Simulation summary

the bcc V/fcc Ir heterointerface with V(110) ∥ Ir(111) as the contact planes (lowest layer listed first, 15 and 14 surface cells matched, strain within 1.8%, close-packed rows parallel) was studied in LDA + Landauer transport (remark: the same calculation in r2SCAN missed its lab check; an idealized interface; its magnetic state is unsure), where its specific resistance of one spin channel alone (spin up) equals 1.37 fΩ m² and its specific resistance of one spin channel alone (spin down) equals 1.37 fΩ m².

the Σ9(221)[11̄0] STGB in CsCl-type RuAl with Mn substituted for Ru (1.25 solute atoms/nm²) was studied in r²SCAN + Landauer transport (remark: this method missed its lab check on pure metals' clean boundaries; what a magnetic solute adds depends strongly on the functional; may not be converged), where its specific resistance of one spin channel alone (spin up) equals 2.06 fΩ m² and its specific resistance of one spin channel alone (spin down) equals 2.19 fΩ m².

Within r²SCAN + Landauer transport, the (44-81) twin boundary in WC-type TaN (remark: this method missed its lab check on pure metals' clean boundaries; a lower structure may exist; sensitive to the cell, as the crystal has few channels) is found to have a specific resistance of one spin channel alone (spin up) of 238 fΩ m² and a specific resistance of one spin channel alone (spin down) of 201 fΩ m².

Mn substituted for Si at the (101) twin boundary in TiSi₂ (C54 structure) (solute loading 2.49 atoms nm⁻², a the shortest axis, c the longest) was studied in LDA + Landauer transport (remark: the same calculation in r2SCAN missed its lab check on pure metals' clean boundaries; what a magnetic solute adds depends strongly on the functional; may not be converged), where its specific resistance of one spin channel alone (spin up) equals 1.87 fΩ m² and its specific resistance of one spin channel alone (spin down) equals 3.15 fΩ m².

Within PBEsol + Landauer transport, the Mn-doped Σ9 (114)[11̄0] symmetric tilt grain boundary in fcc Ir (substitutional at Ir site, 3.19 solute atoms/nm²) (remark: the same calculation in r2SCAN missed its lab check on pure metals' clean boundaries; a lower structure may exist; what a magnetic solute adds depends strongly on the functional; may not be converged) is found to have a specific resistance of one spin channel alone (spin up) of 1.24 fΩ m² and a specific resistance of one spin channel alone (spin down) of 1.26 fΩ m².

Within LDA + Landauer transport, the C40 VSi₂(0001)/C40 VSi₂(0001) interface with 7 × 10¹⁴ O atoms/cm² (stacking from bottom to top, close-packed rows parallel) (remark: the same calculation in r2SCAN missed its lab check on sharp joins of pure metals; an idealized interface; its magnetic state is unsure; a lower structure may exist) is found to have a specific resistance of one spin channel alone (spin up) of 6.21 fΩ m² and a specific resistance of one spin channel alone (spin down) of 5.80 fΩ m².

the Σ9(221)[11̄0] STGB in CsCl-type NiAl with Co substituted for Al (4.06 solute atoms/nm²) was studied in r²SCAN + Landauer transport (remark: this method missed its lab check on pure metals' clean boundaries; a lower structure may exist; the functionals differ widely on the added resistance; what a magnetic solute adds depends strongly on the functional; may not be converged), where its specific resistance of one spin channel alone (spin up) equals 2.31 fΩ m² and its specific resistance of one spin channel alone (spin down) equals 2.90 fΩ m².